reaction Ir(MeCp)(chd)* → Ir(MeCp)* + chd* on Ir(211) precovered with 7.7 O per nm², 1.82 nm² cell, chd: 1,3-cyclohexadiene by harmonic transition-state theory on optB88-vdW//rev-vdW-DF2 (remark: the same calculation in rev-vdW-DF2 missed its lab check on clean surfaces' barriers; the barrier may be far too high, as the path may not begin at the reactant's lowest pose; any barrier to entering the layer is left out; DFT didn't follow the whole path; may be too fast, as any rise to the separated fragments isn't counted) -> common logarithm of the reaction probability per surface collision from the gas phase at 300 °C, layer blocking not included 0.0
B-doped Σ19 (116)[1-10] symmetric tilt grain boundary of bcc W, 1.62 solutes per nm² of boundary by RPBE (remark: the same calculation in r2SCAN missed its lab check) -> lowest segregation energy E$_{seg}$,min with respect to the most stable solute site in bulk W (negative if bound) -3.70 eV
metathesis reaction BBr$_3$ + SiH$_2$I$_2$ → BBr$_2$I + SiH$_2$BrI in the gas phase by transition-state theory with Eckart tunneling on r2SCAN-D4//ωB97X-D3(BJ) (remark: not checked against measurements) -> log10 of the high-pressure-limit rate constant (cm³ molecule⁻¹ s⁻¹) at 100 °C -31.0, log10 of the high-pressure-limit rate constant (cm³ molecule⁻¹ s⁻¹) at 200 °C -27.7, log10 of the high-pressure-limit rate constant (cm³ molecule⁻¹ s⁻¹) at 300 °C -25.5, log10 of the high-pressure-limit rate constant (cm³ molecule⁻¹ s⁻¹) at 400 °C -23.9
interstitial Au in a-SiN:H with 20 at.% H, in charge state +1, E$_F$ = (E$_{VBM}$ + E$_{CBM}$)/2, averaged over the most favourable site per cell by r2SCAN meta-GGA (remark: not checked against measurements; the glass is a bond-switching model; the guest binds to a flaw of the glass in some cells) -> solution energy relative to bulk Au 1.54 eV, solution energy with a gas-phase Au atom as reference -1.89 eV
monoclinic ZrO2 (space group P21/c), N on O's site next to Si on Zr's site, charge +2, spin 1/2, on the O site with 3 Zr at a mean 2.09 Å, about C1 symmetry, nucleus: Zr with 7 O at 2.04 to 2.33 Å, 4.4 Å from the atom with the most spin by HSE06 hybrid DFT (remark: the isotropic part is numerically unsure by about 3 MHz; the isotropic part lacks core polarization) -> ⁹¹Zr Fermi contact term A$_{iso}$ -3.87 MHz
gas-phase conversion of RhF$_6$ to Rh(CH$_3$O)F$_5$ via protonolysis by CH$_3$OH with release of HF by ωB97M-V//ωB97X-D3(BJ) (remark: this method missed its lab check on activation energies; a structure keeps a stray imaginary mode) -> enthalpy change from separated reactants to the quartet-path TS at 298 K -67.5 kJ mol⁻¹
a-Ga-Zn-O (cation ratio Ga:Zn = 1:5), 12 non-hydroxyl O atoms (those within 4 Å of the defect) at interstitial H (charge +1; as a hydroxyl; nearest metals Ga at 2.4 Å, Zn at 2.4 Å, Zn at 2.5 Å, Ga at 2.6 Å and Zn at 2.7 Å) by r2SCAN meta-GGA (remark: not checked against measurements; a learned potential made the glass; without the cell's charged background, about 0.2 eV higher per unit of positive charge) -> mean O 1s binding energy shift in the initial-state approximation, relative to the same atoms without the defect 0.03 eV
surface reaction CH$_3$CH$_2$OH_ads → CH$_2$CH$_2$OH_ads + H_ads on Mo(110) with 1.8 × 10¹⁴ cm⁻² of preadsorbed CH$_2$CHCHCH$_2$, lateral cell area: 1.12 nm² by harmonic transition-state theory on optB88-vdW//rev-vdW-DF2 (remark: the same calculation in rev-vdW-DF2 missed its lab check on clean surfaces' barriers; the layer has a lower arrangement that the search missed; any barrier to entering the layer is left out) -> common logarithm of the reaction probability per surface collision from the gas phase at 300 °C, layer blocking not included -3.3